Computed values

Formula; Space group; System; Theory; Result
SnGeSi6; P2221; 2 + 2 superlattice; DFT (r2SCAN); CBM effective mass 0.29 mₑ
Sn2Au5Cu5; P2; superlattice period 1 + 1; SevenNet-0 (machine-learned potential); atomic volume 16 A^3/atom
Al2PdNiMg4; P-6m2; superlattice period 3 + 3; DFT (PBEsol); formation energy from the elements -0.4 eV atom⁻¹
2H-CuYO2; P6_3/mmc; -; MACE-MPA-0 (machine-learned potential); atomic volume 16 A^3/atom
Nb6GeSb; Pm-3; superlattice period 1 + 1; DFT (PBEsol); atomic volume 17 A^3/atom
FeB-type TiSi; -; -; DFT (r2SCAN); density of states within about 0.4 eV of the Fermi energy 0.372 states/eV per atom
Cd2NiCo2CuFe2; P-4m2; -; rev-vdW-DF2; "density of states within about 0.4 eV of the Fermi energy 0.744 states/eV per atom; spin polarisation in the vicinity of the Fermi level -51.18 %; maximum spin magnetic moment on a single atom 2.690 μ_B"
MgAgCaSr; Pm; superlattice period 1 + 1; AM05; density of states within about 0.4 eV of the Fermi energy 0.774 states/eV per atom